Relaxed structures from a DFT study of HCOO adsorbed on Ru(0001) precovered with 2.5 acac per nm²

They can include metastable forms and reference structures, such as a clean host or a free molecule. Learned potentials proposed many of the starting structures, and made any amorphous part.

A slab (C21H29O10Ru100), relaxed in rev-vdW-DF2 with the first 50 atoms held:
160
Lattice="13.5531 0 0 -6.7765 11.7373 0 0 0 25" pbc="T T F"
Ru 0 1.565 6
Ru 2.711 1.565 6
Ru 5.421 1.565 6
Ru 8.132 1.565 6
Ru 10.842 1.565 6
Ru -1.355 3.912 6
Ru 1.355 3.912 6
Ru 4.066 3.912 6
Ru 6.777 3.912 6
Ru 9.487 3.912 6
Ru -2.711 6.26 6
Ru 0 6.26 6
Ru 2.711 6.26 6
Ru 5.421 6.26 6
Ru 8.132 6.26 6
Ru -4.066 8.607 6
Ru -1.355 8.607 6
Ru 1.355 8.607 6
Ru 4.066 8.607 6
Ru 6.776 8.607 6
Ru -5.421 10.955 6
Ru -2.711 10.955 6
Ru 0 10.955 6
Ru 2.711 10.955 6
Ru 5.421 10.955 6
Ru 1.355 0.782 8.138
Ru 4.066 0.782 8.138
Ru 6.777 0.782 8.138
Ru 9.487 0.782 8.138
Ru 12.198 0.782 8.138
Ru 0 3.13 8.138
Ru 2.711 3.13 8.138
Ru 5.421 3.13 8.138
Ru 8.132 3.13 8.138
Ru 10.843 3.13 8.138
Ru -1.355 5.477 8.138
Ru 1.355 5.477 8.138
Ru 4.066 5.477 8.138
Ru 6.777 5.477 8.138
Ru 9.487 5.477 8.138
Ru -2.711 7.825 8.138
Ru 0 7.825 8.138
Ru 2.711 7.825 8.138
Ru 5.421 7.825 8.138
Ru 8.132 7.825 8.138
Ru -4.066 10.172 8.138
Ru -1.355 10.172 8.138
Ru 1.355 10.172 8.138
Ru 4.066 10.172 8.138
Ru 6.777 10.172 8.138
Ru -0.004 1.569 10.267
Ru 2.706 1.569 10.273
Ru 5.422 1.563 10.269
Ru 8.135 1.567 10.28
Ru 10.838 1.569 10.294
Ru -1.352 3.912 10.294
Ru 1.356 3.902 10.278
Ru 4.07 3.918 10.278
Ru 6.782 3.905 10.274
Ru 9.489 3.908 10.286
Ru -2.709 6.27 10.292
Ru -0.01 6.273 10.275
Ru 2.715 6.265 10.274
Ru 5.419 6.264 10.264
Ru 8.135 6.253 10.271
Ru -4.058 8.61 10.274
Ru -1.365 8.603 10.275
Ru 1.355 8.606 10.281
Ru 4.061 8.599 10.27
Ru 6.783 8.613 10.278
Ru 2.71 10.943 10.268
Ru 5.426 10.944 10.267
Ru -5.422 10.961 10.284
Ru -2.718 10.954 10.262
Ru 0.005 10.96 10.272
Ru 12.183 0.728 12.317
Ru 4.063 0.769 12.294
Ru 6.762 0.783 12.336
Ru 0.028 3.101 12.344
Ru 2.729 3.126 12.336
Ru 5.428 3.133 12.336
Ru 1.332 5.494 12.323
Ru 4.082 5.497 12.327
Ru 6.811 5.497 12.294
Ru 9.452 5.492 12.308
Ru -0.002 7.832 12.303
Ru 8.126 7.785 12.323
Ru -4.06 10.166 12.343
Ru -1.336 10.189 12.342
Ru 1.358 10.151 12.305
Ru 4.067 10.175 12.298
Ru 6.755 10.173 12.305
Ru 9.516 0.74 12.362
Ru 1.363 0.756 12.44
Ru 8.142 3.157 12.403
Ru 10.852 3.15 12.356
Ru -1.353 5.47 12.365
Ru 5.454 7.841 12.359
Ru 2.696 7.855 12.446
Ru -2.704 7.807 12.473
H 9.553 0.098 14.241
H 1.238 4.971 14.226
O 3.927 5.729 14.342
O 6.846 0.907 14.39
C 0.434 1.452 14.419
O 0.193 2.765 14.364
O 2.921 2.99 14.434
O 5.565 3.397 14.403
C 2.865 6.519 14.396
C -3.709 8.544 14.426
O -3.981 9.85 14.368
O -1.099 10.088 14.444
H 11.904 0.747 14.48
C 7.935 1.633 14.477
O 10.967 3.315 14.475
O -1.361 5.217 14.488
H 7.761 7.823 14.516
O 5.381 8.164 14.492
C 1.784 0.917 14.596
C 7.916 3.078 14.628
C 3.003 7.953 14.649
C -2.341 8.061 14.639
C 6.681 3.767 14.888
C 1.598 5.845 14.862
C 12.867 0.642 15.038
C 9.156 0.898 14.963
C 2.832 1.84 14.954
C -1.915 4.226 15.041
H 0.766 6.533 15.033
H -4.927 11.662 15.047
H 8.809 3.501 15.089
H 8.993 6.662 15.133
H -2.279 7.096 15.146
C 8.735 7.725 15.053
C 4.292 8.453 15.067
C -1.356 9.026 15.07
H 6.341 11.314 15.115
H 2.151 8.412 15.16
H 9.971 1.561 15.267
H 6.137 5.773 15.435
H 4.716 1.051 15.552
H 8.827 0.255 15.799
H 1.833 5.278 15.783
C 6.639 4.9 15.88
H 12.654 1.058 16.043
C 3.811 1.47 16.031
H -1.833 4.166 16.145
H 8.533 8.143 16.06
H 3.836 10.281 16.082
H 7.635 5.167 16.252
C 4.357 9.331 16.288
C -0.668 8.819 16.394
H -0.409 7.76 16.542
H 0.227 9.451 16.463
H 5.4 9.546 16.549
H 4.123 2.377 16.567
H 3.4 0.719 16.718
H 6.01 4.577 16.728
H 3.844 8.858 17.14
H -1.361 9.099 17.206

A slab (C21H29O10Ru100), relaxed in rev-vdW-DF2 with the first 50 atoms held:
160
Lattice="13.5531 0 0 -6.7765 11.7373 0 0 0 25" pbc="T T F"
Ru 0 1.565 6
Ru 2.711 1.565 6
Ru 5.421 1.565 6
Ru 8.132 1.565 6
Ru 10.842 1.565 6
Ru -1.355 3.912 6
Ru 1.355 3.912 6
Ru 4.066 3.912 6
Ru 6.777 3.912 6
Ru 9.487 3.912 6
Ru -2.711 6.26 6
Ru 0 6.26 6
Ru 2.711 6.26 6
Ru 5.421 6.26 6
Ru 8.132 6.26 6
Ru -4.066 8.607 6
Ru -1.355 8.607 6
Ru 1.355 8.607 6
Ru 4.066 8.607 6
Ru 6.776 8.607 6
Ru -5.421 10.955 6
Ru -2.711 10.955 6
Ru 0 10.955 6
Ru 2.711 10.955 6
Ru 5.421 10.955 6
Ru 1.355 0.782 8.138
Ru 4.066 0.782 8.138
Ru 6.777 0.782 8.138
Ru 9.487 0.782 8.138
Ru 12.198 0.782 8.138
Ru 0 3.13 8.138
Ru 2.711 3.13 8.138
Ru 5.421 3.13 8.138
Ru 8.132 3.13 8.138
Ru 10.843 3.13 8.138
Ru -1.355 5.477 8.138
Ru 1.355 5.477 8.138
Ru 4.066 5.477 8.138
Ru 6.777 5.477 8.138
Ru 9.487 5.477 8.138
Ru -2.711 7.825 8.138
Ru 0 7.825 8.138
Ru 2.711 7.825 8.138
Ru 5.421 7.825 8.138
Ru 8.132 7.825 8.138
Ru -4.066 10.172 8.138
Ru -1.355 10.172 8.138
Ru 1.355 10.172 8.138
Ru 4.066 10.172 8.138
Ru 6.777 10.172 8.138
Ru 2.726 6.247 10.243
Ru 4.066 8.609 10.25
Ru -0.005 1.568 10.273
Ru 2.7 1.57 10.274
Ru 5.418 1.568 10.27
Ru 8.133 1.57 10.284
Ru 10.838 1.569 10.299
Ru -1.354 3.912 10.296
Ru 1.356 3.907 10.278
Ru 4.074 3.923 10.291
Ru 6.781 3.904 10.271
Ru 9.49 3.91 10.288
Ru -2.714 6.271 10.292
Ru -0.004 6.258 10.27
Ru 5.409 6.256 10.266
Ru 8.136 6.255 10.274
Ru -4.061 8.609 10.267
Ru -1.372 8.609 10.282
Ru 1.358 8.611 10.268
Ru 6.776 8.61 10.274
Ru 2.699 10.948 10.274
Ru -5.422 10.958 10.278
Ru -2.722 10.95 10.263
Ru 0.012 10.957 10.285
Ru 5.425 10.951 10.276
Ru 12.19 0.737 12.323
Ru 4.055 0.768 12.29
Ru 6.756 0.79 12.334
Ru 0.039 3.114 12.349
Ru 2.723 3.133 12.344
Ru 5.432 3.14 12.342
Ru 1.368 5.5 12.305
Ru 6.793 5.518 12.301
Ru 9.445 5.497 12.312
Ru -0.025 7.814 12.289
Ru 5.452 7.84 12.312
Ru 8.095 7.793 12.319
Ru 4.117 10.147 12.3
Ru 6.744 10.139 12.313
Ru -1.362 10.199 12.334
Ru 1.363 0.746 12.429
Ru 9.513 0.756 12.372
Ru 8.14 3.168 12.398
Ru 10.854 3.155 12.363
Ru -1.345 5.462 12.361
Ru 4.068 5.516 12.38
Ru 2.707 7.849 12.384
Ru -4.068 10.147 12.354
Ru 1.369 10.117 12.371
Ru -2.717 7.803 12.494
H 9.65 0.101 14.14
C 1.798 7.136 14.24
H 11.871 0.766 14.423
O 6.849 0.9 14.377
C 0.42 1.438 14.418
C 7.953 1.605 14.445
O 0.213 2.758 14.37
O 2.962 2.894 14.417
O 5.583 3.386 14.417
C -3.663 8.465 14.445
C 2.451 8.523 14.388
O 1.602 9.566 14.37
O -4.026 9.754 14.364
O -1.241 10.231 14.428
O 10.981 3.356 14.483
O -1.281 5.218 14.48
O 3.639 5.619 14.463
H 0.727 7.212 14.518
C 1.749 0.864 14.598
C 7.938 3.052 14.622
C -2.242 8.087 14.611
C 2.468 5.975 14.826
H 7.878 7.678 14.75
C 9.185 0.865 14.883
C 2.842 1.742 14.933
C 6.705 3.736 14.9
C 12.821 0.654 15.009
C -1.863 4.246 15.04
H -4.989 11.604 15.041
H 8.834 3.468 15.084
H -2.098 7.139 15.135
C -1.391 9.165 15.073
H 6.269 11.323 15.12
H 9.192 6.549 15.213
C 8.891 7.605 15.194
H 4.142 9.609 15.159
H 9.972 1.526 15.255
H 6.28 5.78 15.38
H 4.286 7.844 15.353
C 3.583 8.686 15.382
H 4.745 0.95 15.485
H 8.87 0.116 15.631
H 1.211 4.439 15.601
C 6.673 4.88 15.881
H 12.574 1.097 15.993
C 3.835 1.333 15.983
C 1.841 5.26 15.987
H -1.77 4.184 16.143
H 8.815 7.99 16.231
H 7.655 5.089 16.321
H 3.16 8.779 16.401
C -0.79 9.083 16.448
H 3.438 0.548 16.64
H 4.141 2.218 16.558
H 2.63 4.812 16.606
H 1.208 5.933 16.585
H -0.307 8.105 16.597
H -0.061 9.889 16.586
H 5.955 4.624 16.677
H -1.592 9.164 17.203

A slab (C21H29O10Ru100), relaxed in rev-vdW-DF2 with the first 50 atoms held:
160
Lattice="13.5531 0 0 -6.7765 11.7373 0 0 0 25" pbc="T T F"
Ru 0 1.565 6
Ru 2.711 1.565 6
Ru 5.421 1.565 6
Ru 8.132 1.565 6
Ru 10.842 1.565 6
Ru -1.355 3.912 6
Ru 1.355 3.912 6
Ru 4.066 3.912 6
Ru 6.777 3.912 6
Ru 9.487 3.912 6
Ru -2.711 6.26 6
Ru 0 6.26 6
Ru 2.711 6.26 6
Ru 5.421 6.26 6
Ru 8.132 6.26 6
Ru -4.066 8.607 6
Ru -1.355 8.607 6
Ru 1.355 8.607 6
Ru 4.066 8.607 6
Ru 6.776 8.607 6
Ru -5.421 10.955 6
Ru -2.711 10.955 6
Ru 0 10.955 6
Ru 2.711 10.955 6
Ru 5.421 10.955 6
Ru 1.355 0.782 8.138
Ru 4.066 0.782 8.138
Ru 6.777 0.782 8.138
Ru 9.487 0.782 8.138
Ru 12.198 0.782 8.138
Ru 0 3.13 8.138
Ru 2.711 3.13 8.138
Ru 5.421 3.13 8.138
Ru 8.132 3.13 8.138
Ru 10.843 3.13 8.138
Ru -1.355 5.477 8.138
Ru 1.355 5.477 8.138
Ru 4.066 5.477 8.138
Ru 6.777 5.477 8.138
Ru 9.487 5.477 8.138
Ru -2.711 7.825 8.138
Ru 0 7.825 8.138
Ru 2.711 7.825 8.138
Ru 5.421 7.825 8.138
Ru 8.132 7.825 8.138
Ru -4.066 10.172 8.138
Ru -1.355 10.172 8.138
Ru 1.355 10.172 8.138
Ru 4.066 10.172 8.138
Ru 6.777 10.172 8.138
Ru -0.001 1.568 10.275
Ru 2.709 1.568 10.273
Ru 5.424 1.565 10.263
Ru 8.132 1.573 10.268
Ru 10.836 1.561 10.282
Ru -1.348 3.91 10.294
Ru 1.356 3.902 10.28
Ru 4.075 3.917 10.287
Ru 6.783 3.905 10.276
Ru 9.489 3.912 10.286
Ru -2.713 6.268 10.295
Ru -0.009 6.27 10.275
Ru 2.715 6.251 10.27
Ru 5.415 6.261 10.276
Ru 8.145 6.254 10.277
Ru -4.057 8.605 10.265
Ru -1.363 8.601 10.268
Ru 1.354 8.605 10.28
Ru 4.07 8.601 10.268
Ru 6.776 8.611 10.268
Ru -2.722 10.949 10.264
Ru 2.718 10.949 10.268
Ru 5.422 10.941 10.285
Ru -5.421 10.957 10.279
Ru 0.001 10.955 10.271
Ru 12.185 0.747 12.335
Ru 4.076 0.762 12.289
Ru 6.784 0.766 12.325
Ru 9.493 0.783 12.297
Ru 0.031 3.107 12.346
Ru 2.733 3.119 12.345
Ru 5.437 3.098 12.328
Ru 1.335 5.488 12.327
Ru 4.069 5.499 12.348
Ru 6.8 5.519 12.338
Ru 9.465 5.498 12.312
Ru -0.019 7.83 12.305
Ru 5.48 7.837 12.318
Ru 8.109 7.805 12.305
Ru 6.785 10.147 12.306
Ru -1.343 10.195 12.329
Ru 1.348 10.163 12.296
Ru 1.381 0.753 12.408
Ru 8.161 3.142 12.411
Ru 10.845 3.137 12.357
Ru -1.358 5.466 12.364
Ru 2.69 7.822 12.371
Ru -4.064 10.145 12.353
Ru 4.08 10.161 12.409
Ru -2.707 7.806 12.502
H 1.314 4.94 14.239
O 7.367 0.562 14.347
H 11.774 0.778 14.29
H 6.349 5.739 14.291
C 0.358 1.486 14.409
O 0.184 2.803 14.374
O 2.934 2.911 14.448
O 5.661 2.957 14.359
O 3.943 5.867 14.396
C -3.584 8.502 14.448
O -3.939 9.794 14.373
O -1.129 10.215 14.425
O 10.971 3.285 14.479
C 6.825 3.554 14.469
O -1.385 5.207 14.485
C 2.832 6.571 14.499
C 2.804 8.008 14.545
O 3.748 10.184 14.485
C 1.675 0.894 14.59
C 8.071 2.838 14.625
C -2.167 8.093 14.616
C 3.97 8.89 14.564
H 7.974 7.688 14.75
C 12.728 0.691 14.905
C 8.134 1.422 14.893
C 1.607 5.806 14.919
H 1.875 8.477 14.888
C 2.772 1.763 14.956
C -1.925 4.208 15.04
C 6.785 4.967 14.996
H -5.073 11.63 15.03
H 8.871 3.411 15.092
H 0.729 6.433 15.101
H -2.044 7.14 15.133
C -1.273 9.132 15.055
H 6.076 9.098 15.063
H 6.174 11.367 15.053
H 5.442 7.418 15.227
C 8.977 7.657 15.218
H 7.76 5.315 15.341
H 9.311 6.613 15.282
C 5.209 8.483 15.335
H 4.38 0.53 15.597
H 6.044 4.992 15.814
H 1.859 5.218 15.82
H 2.608 11.642 15.765
H 12.388 1.142 15.856
C 9.062 0.934 15.969
C 3.72 1.306 16.028
H 9.933 1.598 16.055
H -1.842 4.156 16.145
H 8.875 8.077 16.238
H 4.345 2.143 16.358
H 4.968 8.668 16.402
C -0.6 9.018 16.396
H 0.24 9.721 16.463
H -0.261 7.989 16.585
H 3.177 0.844 16.866
H 8.518 0.959 16.93
H -1.331 9.268 17.185
